Computed values

Compound & Symmetry & Case & Method & Remark & Result \\
\hline
Ti6Sn2O & P-3m1 & (10-11) surface & DFT-r2SCAN & - & workfunction 3.94 eV \\
TlSr₂Cl₅ & P2₁/c, monoclinic & - & DFT-HSE06 & - & calculated direct gap E_g^dir 5.29 eV; calculated E_g (with SOC) 4.95 eV \\
Mo₅O₁₂ & P2₁3, cubic & - & DFT-HSE06 & - & maximum on-site magnetic moment 1.53 μB; saturation magnetization 0.00 T; energy change from FM to the most stable non-FM ordering -51 meV per magnetic atom \\
ZnSO₄ & Pnma, orthorhombic & - & HSE06 with spin-orbit coupling where it matters, at 300 K & - & electron density-of-states effective mass (HSE06) 0.47 m0 \\
TaNiTe₂ & Pmna, orthorhombic & - & DFT-r2SCAN & - & magnetization M 0.00 Bohr magnetons per atom \\
In₁₂AlP₁₃ & R3, rhombohedral & - & DFT-HSE06 & - & calculated E_g (with SOC) 1.53 eV; ρ_calc 4.58 g cm⁻³; ΔE vs. competing phases 4 meV atom⁻¹ \\
Al₂Ge₃O₉ & P1̄, triclinic & - & DFT-r2SCAN & - & calculated direct gap E_g^dir 3.75 eV \\
CuBe2GaSe4 & I-4 & - & DFT-r2SCAN & - & ρ_calc 5.02 g cm⁻³; ΔE vs. competing phases 18 meV atom⁻¹; atomization energy per atom 3.79 eV per atom \\
W₂₄N₄₇Cl & P1, triclinic & - & DFT-r2SCAN & - & ρ_calc 5.78 g cm⁻³; ΔE vs. competing phases 196 meV atom⁻¹; atomization energy per atom 6.09 eV per atom \\
Ru3IrZnGa3 & R-3m & - & DFT-r2SCAN & - & bulk elastic modulus 227 GPa \\
CaVO₃ & R3̄c, rhombohedral & - & DFT-PBEsol & - & calculated band-gap energy 0.00 eV \\
Bi₃Mn₂SbSeS₇(001) & Cm, monoclinic & differently terminated & r2SCAN+rVV10 & - & surface energy 0.32 J m⁻² \\
Si₃₉BC₃₉As & Cm, monoclinic & - & DFT-r2SCAN & - & magnetization M 0.00 Bohr magnetons per atom \\
NaAg₁₆Hg₆RuSi₈O₃₂ & C2, monoclinic & - & r2SCANh & the magnetic order is undecided & magnetization M 0.05 Bohr magnetons per atom \\
Mn₃Al & Fm3̄m, cubic & - & DFT-r2SCAN & - & maximum on-site magnetic moment 3.74 μB; saturation magnetization 0.74 T; abs(P(E_F)) 8 %; energy change from FM to the most stable non-FM ordering -128 meV per magnetic atom \\
CaTa4O11 & P6322 & W on Ta's site & the study of a defect in HSE06 (on r2SCAN's structures) & - & HSE06 defect acceptor level above the VBM 4.19 eV; HSE06 ionization energy of the deepest defect level, measured from the nearer band edge 1.36 eV; dopant donor level below the CBM (HSE06) 1.36 eV \\
Zn₂SiO₄(110) & I4̄2d, tetragonal & - & band alignment (HSE06, as a correction to r2SCAN+rVV10) & about 1.3 eV more on a face of like energy & minimum band offset relative to CdTe (HSE06) -0.09 eV; E_CBM − E_CBM(CdTe) for the most stable facet in HSE06 -0.09 eV \\
Zr5Ge3Te & Cmcm & (110) surface & DFT-r2SCAN & - & surface energy 1.17 J m⁻² \\
Zn₂₄Se₆S₁₇ & Pm, monoclinic & - & G0W0 with spin-orbit coupling & - & calculated band-gap energy 2.88 eV \\
Cu₃VTe₄(001) & P4̄2m, tetragonal & - & r2SCAN+rVV10 & - & workfunction 4.45 eV \\
GaTaO4 & I41md & - & r2SCANh & - & enthalpy of formation -2.67 eV per atom \\
LiV3O4 & Pm-3m & face: (3 1 0) & a learned potential, on slabs that it relaxed and DFT didn't & - & average surface energy of the equilibrium crystal shape from slabs relaxed with a machine-learned potential rather than DFT 1.10 J m⁻²; fractional contribution of the dominant facet family to the Wulff surface area, using MLFF-relaxed rather than DFT-relaxed slabs 100 %; equilibrium crystal shape (ECS) flatness (slabs relaxed by ML potential, not DFT) 1; equilibrium crystal shape (ECS) elongation from MLFF-relaxed slabs without DFT relaxation 1; Wulff particle sphericity Ψ (surface slabs relaxed by a machine-learning force field, not DFT) 0.81; A({310})/A_total in the Wulff construction (slabs relaxed by MLIP only, not DFT) 0.00 % \\
(CO2)(TeF6) & Cmmm & (110) surface & r2SCAN+rVV10 & - & surface energy 0.12 J m⁻² \\
Ir₁₃Ga₁₂Si₁₆ & Pm3̄m, cubic & - & DFT-r2SCAN & - & volume 15.1 A^3/atom \\